DFT results

| Crystal | Theory | Remark | Thermochemical threshold E_th(0 K) [eV] |
|---|---|---|---|
| dissociative electron attachment to gas-phase SiHFCl2 yielding SiFCl2⁻ + H | r2SCAN-D4//ωB97X-D3(BJ) | not checked against measurements | 1.23 |
| the gas-phase dissociative ionization e⁻ + AlH3(AsH3) → AlH2(AsH3)⁺ + H + 2 e⁻ | r2SCAN-D4//ωB97X-D3(BJ) | not checked against measurements | 9.52 |